DFT results

formula & space group & theory & unscreened Drude plasma energy [eV] & ħω of the lowest plasmon [eV] & absorptance averaged over the solar spectrum in the opaque limit [%] & visible light transmittance of a 10 nm film [%] & interband ε$_{2}$ averaged over 800–2500 nm \\
\hline
Gd3InN & Pm-3m & DFT-r2SCAN & 2.75 & 13.04 & 54 & 21 & 12 \\